NbAl₅ (P-62c), spin-orbit: if heavy
functional: anisotropic Eliashberg theory in r2SCAN
superconducting transition temperature from anisotropic Eliashberg theory in r2SCAN, including any correction for spin-orbit coupling: 13.4 K

niobium diboride (NbB₂) (I4₁/amd), spin-orbit: if heavy
functional: anisotropic Eliashberg theory in r2SCAN
superconducting transition temperature from anisotropic Eliashberg theory in r2SCAN, including any correction for spin-orbit coupling: 9.8 K

ZrNb₃In₂C₂ (P3m1)
functional: anisotropic Eliashberg theory in r2SCAN
superconducting transition temperature from anisotropic Eliashberg theory in r2SCAN, including any correction for spin-orbit coupling: 0.0 K

TiVC2 (I41/amd), spin-orbit: if heavy
functional: anisotropic Eliashberg theory in r2SCAN
superconducting transition temperature from anisotropic Eliashberg theory in r2SCAN, including any correction for spin-orbit coupling: 4.1 K

Zr2Tc2C3 (C2/m), spin-orbit: if heavy
functional: anisotropic Eliashberg theory in r2SCAN
superconducting transition temperature from anisotropic Eliashberg theory in r2SCAN, including any correction for spin-orbit coupling: 0.0 K

Heusler ScPd2Al (Fm-3m), spin-orbit: if heavy
functional: anisotropic Eliashberg theory in r2SCAN
superconducting transition temperature from anisotropic Eliashberg theory in r2SCAN, including any correction for spin-orbit coupling: 1.0 K

Ga3S4 (Fd-3m), spin-orbit: if heavy
functional: anisotropic Eliashberg theory in r2SCAN
superconducting transition temperature from anisotropic Eliashberg theory in r2SCAN, including any correction for spin-orbit coupling: 1.7 K

Ti₃MoC₄ (Cmmm), spin-orbit: if heavy
functional: anisotropic Eliashberg theory in r2SCAN
superconducting transition temperature from anisotropic Eliashberg theory in r2SCAN, including any correction for spin-orbit coupling: 11.1 K

Mo2Ga2C (P63/mmc)
functional: anisotropic Eliashberg theory in r2SCAN
superconducting transition temperature from anisotropic Eliashberg theory in r2SCAN, including any correction for spin-orbit coupling: 0.0 K

ordered Ga₀.₄Al₀.₆ (R-3m), spin-orbit: if heavy
functional: anisotropic Eliashberg theory in r2SCAN
superconducting transition temperature from anisotropic Eliashberg theory in r2SCAN, including any correction for spin-orbit coupling: 2.8 K

Zr2Zn (I4/mmm), spin-orbit: if heavy
functional: anisotropic Eliashberg theory in r2SCAN
superconducting transition temperature from anisotropic Eliashberg theory in r2SCAN, including any correction for spin-orbit coupling: 3.4 K

Cu5AgBe3Al (P4mm), spin-orbit: if heavy
functional: anisotropic Eliashberg theory in r2SCAN
superconducting transition temperature from anisotropic Eliashberg theory in r2SCAN, including any correction for spin-orbit coupling: 0.0 K

SrMg₂Ag₄ (I4/mmm)
functional: anisotropic Eliashberg theory in r2SCAN
superconducting transition temperature from anisotropic Eliashberg theory in r2SCAN, including any correction for spin-orbit coupling: 0.0 K

LiMg₃Ti₂B₁₂ (P6mm), spin-orbit: if heavy
functional: anisotropic Eliashberg theory in r2SCAN
superconducting transition temperature from anisotropic Eliashberg theory in r2SCAN, including any correction for spin-orbit coupling: 41.5 K

MgN₂ (R-3m), spin-orbit: if heavy
functional: anisotropic Eliashberg theory in r2SCAN
superconducting transition temperature from anisotropic Eliashberg theory in r2SCAN, including any correction for spin-orbit coupling: 3.5 K

Zr2CO (R-3m), spin-orbit: if heavy
functional: anisotropic Eliashberg theory in r2SCAN
superconducting transition temperature from anisotropic Eliashberg theory in r2SCAN, including any correction for spin-orbit coupling: 1.8 K

L12 scandium trialuminide (Pm-3m), spin-orbit: if heavy
functional: anisotropic Eliashberg theory in r2SCAN
superconducting transition temperature from anisotropic Eliashberg theory in r2SCAN, including any correction for spin-orbit coupling: 0.0 K

LaAg₃Zn₂ (P6/mmm), spin-orbit: if heavy
functional: anisotropic Eliashberg theory in r2SCAN
superconducting transition temperature from anisotropic Eliashberg theory in r2SCAN, including any correction for spin-orbit coupling: 0.9 K

SiB₄P₃ (P-43m), spin-orbit: if heavy
functional: anisotropic Eliashberg theory in r2SCAN
superconducting transition temperature from anisotropic Eliashberg theory in r2SCAN, including any correction for spin-orbit coupling: 5.9 K

SrSi2 (P-3m1), spin-orbit: if heavy
functional: anisotropic Eliashberg theory in r2SCAN
superconducting transition temperature from anisotropic Eliashberg theory in r2SCAN, including any correction for spin-orbit coupling: 0.0 K

Sc₆Zr₂HC₆O (Fm-3m), spin-orbit: if heavy
functional: anisotropic Eliashberg theory in r2SCAN
superconducting transition temperature from anisotropic Eliashberg theory in r2SCAN, including any correction for spin-orbit coupling: 0.0 K

CaAl₃ (R-3m), spin-orbit: if heavy
functional: anisotropic Eliashberg theory in r2SCAN
superconducting transition temperature from anisotropic Eliashberg theory in r2SCAN, including any correction for spin-orbit coupling: 1.3 K

Mo₃S₄ (R-3)
functional: anisotropic Eliashberg theory in r2SCAN
superconducting transition temperature from anisotropic Eliashberg theory in r2SCAN, including any correction for spin-orbit coupling: 16.2 K

niobium (Nb) (Im-3m)
functional: anisotropic Eliashberg theory in r2SCAN
superconducting transition temperature from anisotropic Eliashberg theory in r2SCAN, including any correction for spin-orbit coupling: 16.8 K